Formula	Symmetry	Case	Theory	Enthalpy of formation [eV atom⁻¹]
NaAgCl₄	P2₁/c, #14	-	r2SCAN+rVV10	-1.02
YSc₂Ru	P4/mmm, #123	-	DFT (r2SCAN)	-0.32
PdTe₀.₇₅Sb₀.₂₅	P6₃/mmc, #194	chemically disordered alloy	DFT (r2SCAN)	-0.37
Li₂IBr·2H₂O	Pmm2, #25	-	r2SCAN+rVV10	-1.29